{"compound": "RbCoC4O4", "space_group": "C2/c", "method": "r2SCAN", "elastic constant (C11) [GPa]": 13.1, "elastic constant (C12) [GPa]": 8.8, "elastic constant (C13) [GPa]": 8.3, "elastic constant (C22) [GPa]": 16.7, "elastic constant (C23) [GPa]": 9.4, "elastic constant (C33) [GPa]": 13.1}